Simulation summary

| crystal | case | theory | remark | O 1s binding energy shift in the initial-state approximation, relative to the O mean in the pristine film [eV] | change in the atom's initial-state O 1s binding energy on introducing the defect [eV] |
|---|---|---|---|---|---|
| InGaZnO4 with an amorphous structure | O atom (bonded to 1 In and 2 Ga; 3.20 Å from the defect) at interstitial H (charge +1; as a hydroxyl; nearest metals Zn at 2.2 Å, Ga at 2.4 Å, In at 2.7 Å, Ga at 2.8 Å and In at 2.9 Å) | DFT (r2SCAN) | not checked against measurements; a learned potential made the glass; without the cell's charged background, about 0.2 eV higher per unit of positive charge; with the core hole its sign may differ | -0.10 | 0.19 |